DFT results

1. orthorhombic SnSi2O6 (C222), +2.4% equibiaxial strain in (001): GGA-PBEsol (remark: doubtful) hole effective mass m_h* harmonically averaged over directions 2.895 m_0
2. rhombohedral COTe (R3m), 2 GPa: HLE17 hole effective mass m_h* harmonically averaged over directions 1.462 m_0
3. carbon dioxide phase III, uniaxial [100] strain of -2.4%: r2SCAN+D3(BJ) hole effective mass m_h* harmonically averaged over directions 2.638 m_0, elastic strain energy 0.751 meV atom⁻¹, uniaxial tensile stress (negative in compression) -0.414 GPa
4. orthorhombic Ba4AgAuO6 (Cmcm), 15 GPa: GGA-PBEsol hole effective mass m_h* harmonically averaged over directions 0.580 m_0